Simulation summary

Task: estimate the PBE+U result for CaCoO3 (space group Pm-3m).
Answer: N(E) within ~0.2 eV of EF 0.589 states/eV per atom, spin polarisation in the vicinity of the Fermi level -71.19 % and largest local spin magnetic moment μ_spin 2.188 μ_B